Calculated properties

With rVV10, we obtain for an ultrathin sheet of Pt3Ta2S2Se8 (C2/m, No. 12) (2 monolayers) a near-Fermi-level density of states (DOS, window half-width ≈ 0.2 eV) of 0.291 states/eV per atom.

With HISS, we obtain for Bi3La7N2(100) (Cmmm, No. 65) (d_slab = 7.7 Å) a near-Fermi-level density of states (DOS, window half-width ≈ 0.2 eV) of 0.732 states/eV per atom.

Calculations on NiZrSi (I4/mmm, No. 139) with optB86b-vdW yield a near-Fermi-level density of states (DOS, window half-width ≈ 0.2 eV) of 0.682 states/eV per atom.

With DFT (r2SCAN), we obtain for Ta3C2(11-20) (R-3m, No. 166) (d_slab = 9.4 Å) a near-Fermi-level density of states (DOS, window half-width ≈ 0.2 eV) of 0.561 states/eV per atom.

Calculations on CrNb3(110) (Fm-3m, No. 225) (d_slab = 6.7 Å) with DFT-PBEsol (remark: doubtful) yield a near-Fermi-level density of states (DOS, window half-width ≈ 0.2 eV) of 1.300 states/eV per atom.

With DFT (LDA), we obtain for a (100) film of CrP2 (about 7 Å thick) a near-Fermi-level density of states (DOS, window half-width ≈ 0.2 eV) of 0.575 states/eV per atom.

Calculations on Sn2Mg2Ca2Ba(10-11) (R-3m, No. 166) (d_slab = 4.3 Å) with mBEEF yield a near-Fermi-level density of states (DOS, window half-width ≈ 0.2 eV) of 0.511 states/eV per atom.

With rev-vdW-DF2, we obtain for SnTe3 (P4/nmm, No. 129) a near-Fermi-level density of states (DOS, window half-width ≈ 0.2 eV) of 0.464 states/eV per atom.

With hybrid DFT (HSE06), we obtain for the (110) surface of MgYAuCu (F-43m) (9.5 Å film) a near-Fermi-level density of states (DOS, window half-width ≈ 0.2 eV) of 0.616 states/eV per atom.

Calculations on the (001) surface of SnGe2 (Cmcm) (10.3 Å film, hydrogen-capped) with MS-B86bl yield a near-Fermi-level density of states (DOS, window half-width ≈ 0.2 eV) of 0.052 states/eV per atom.

With TM, we obtain for MoWNbTa (P4mm, No. 99) a near-Fermi-level density of states (DOS, window half-width ≈ 0.2 eV) of 0.678 states/eV per atom and a mean Fermi speed of 6.617 10⁵ m/s.

Calculations on the (110) surface of Ti4CoPd (P4/mmm) (8.5 Å film) with DFT-PBEsol yield a near-Fermi-level density of states (DOS, window half-width ≈ 0.2 eV) of 1.129 states/eV per atom and a highest spin magnetic moment among all atomic sites of 0.000 μB.

Calculations on Pt3CaSi(100) (I4mm, No. 107) (d_slab = 8.0 Å) with DFT (r2SCAN) (remark: doubtful) yield a near-Fermi-level density of states (DOS, window half-width ≈ 0.2 eV) of 0.353 states/eV per atom.

Calculations on the (010) surface of Ag5Sn (C2/m) (8.8 Å film) with hybrid DFT (HSE06) yield a near-Fermi-level density of states (DOS, window half-width ≈ 0.2 eV) of 0.197 states/eV per atom.

Calculations on Mn4Cr3(001) (I4/mmm, No. 139) (d_slab = 9.7 Å) with DFT-PBEsol yield a near-Fermi-level density of states (DOS, window half-width ≈ 0.2 eV) of 1.259 states/eV per atom.

Calculations on the (110) surface of MgNbPt2 (P4/mmm) (10.1 Å film) with optB88-vdW yield a near-Fermi-level density of states (DOS, window half-width ≈ 0.2 eV) of 0.611 states/eV per atom.

With rev-vdW-DF2, we obtain for Pd2PtLa2(001) (Immm, No. 71) (d_slab = 8.0 Å) a near-Fermi-level density of states (DOS, window half-width ≈ 0.2 eV) of 0.778 states/eV per atom.

With hybrid DFT (HSE06), we obtain for a (100)-oriented film of Ga3ZnY (around 8 angstroms thick, outermost gallium swapped out for tin) (remark: doubtful) a near-Fermi-level density of states (DOS, window half-width ≈ 0.2 eV) of 0.284 states/eV per atom.

Calculations on the (001) surface of IrRh (Pmmn) (10.8 Å film) with MS0 yield a near-Fermi-level density of states (DOS, window half-width ≈ 0.2 eV) of 1.250 states/eV per atom.

Calculations on Ti3Te4(110) (C2/m, No. 12) (d_slab = 3.6 Å) with r2SCAN+SOC yield a near-Fermi-level density of states (DOS, window half-width ≈ 0.2 eV) of 1.547 states/eV per atom.

With DFT-PBEsol, we obtain for Ti5Co4Cu (P4/mmm) a near-Fermi-level density of states (DOS, window half-width ≈ 0.2 eV) of 1.147 states/eV per atom, a near-E_F spin polarization of 13.49 % and a highest spin magnetic moment among all atomic sites of 0.725 μB.

With DFT (LDA), we obtain for ZnSrLiF6 (P312, No. 149) a near-Fermi-level density of states (DOS, window half-width ≈ 0.2 eV) of 1.031 states/eV per atom.

Calculations on ZnY5Mg4(101) (P4/mmm, No. 123) (d_slab = 10.8 Å) with HSE12 yield a near-Fermi-level density of states (DOS, window half-width ≈ 0.2 eV) of 0.691 states/eV per atom.

Calculations on a (110)-oriented film of ScLa4 (approximately 8 Å thick, {100} in cubic notation) with vdW-DF-cx yield a near-Fermi-level density of states (DOS, window half-width ≈ 0.2 eV) of 1.648 states/eV per atom.

With WC, we obtain for WK3S4(001) (I-43m, No. 217) (d_slab = 15.2 Å) a near-Fermi-level density of states (DOS, window half-width ≈ 0.2 eV) of 0.689 states/eV per atom.

With r2SCAN+SOC, we obtain for Al2AuBaGe(100) (I4mm, No. 107) (d_slab = 6.6 Å) a near-Fermi-level density of states (DOS, window half-width ≈ 0.2 eV) of 0.428 states/eV per atom.

With HISS+SOC, we obtain for La3Zn2Al (P4/mmm) a near-Fermi-level density of states (DOS, window half-width ≈ 0.2 eV) of 0.845 states/eV per atom.

With DFT (r2SCAN), we obtain for In2AuPt2La3Mg(010) (Amm2, No. 38) (d_slab = 13.2 Å) a near-Fermi-level density of states (DOS, window half-width ≈ 0.2 eV) of 0.694 states/eV per atom.

With DFT (r2SCAN), we obtain for Pd8Mo(110) (I4/mmm, No. 139) (d_slab = 11.6 Å) a near-Fermi-level density of states (DOS, window half-width ≈ 0.2 eV) of 0.880 states/eV per atom.

With optB88-vdW, we obtain for the (110) surface of La2InGa (P4/mmm) (8.0 Å film) a near-Fermi-level density of states (DOS, window half-width ≈ 0.2 eV) of 1.079 states/eV per atom.

With hybrid DFT (HSE06), we obtain for Cu5Pt7(010) (C2/m, No. 12) (d_slab = 12.1 Å) a near-Fermi-level density of states (DOS, window half-width ≈ 0.2 eV) of 0.686 states/eV per atom.

Calculations on NiRuSi(100) (Pnma, No. 62) (d_slab = 8.2 Å) with DFT-PBEsol yield a near-Fermi-level density of states (DOS, window half-width ≈ 0.2 eV) of 1.069 states/eV per atom.